DFT results

The (001) surface of Sr4Ti3IrO12 in P4/m (ending in Sr2O2 over TiIrO4, from the bulk band edges) was studied in HSE06, where its EA equals 2.0 eV.